DFT results

barium chloride in No. 189 by r²SCAN+D3(BJ)-ATM => enthalpy of formation -3.0 eV atom⁻¹; vs expt.: BaCl2 (Pnma): formation enthalpy = -860.1 kJ/mol (298.15 K)
Nb-Ni-Ga compound NbNi2Ga in No. 123 by vdW-DF-cx => enthalpy of formation -0.3 eV atom⁻¹